With PET-MAD-S 1.6 (machine-learned potential), we obtain for an ultrathin sheet of monoclinic Ta$_2$PdS$_4$Se$_2$ (space group Cm, no. 8) (1L nanosheet) (remark: doubtful: it includes the strain energy of another functional's geometry) a formation energy per atom of -0.91 eV atom⁻¹.
Calculations on rhombohedral TiNi$_8$GeSi$_6$ (space group R3, no. 146) with r2SCAN meta-GGA yield a formation energy per atom of -0.39 eV atom⁻¹.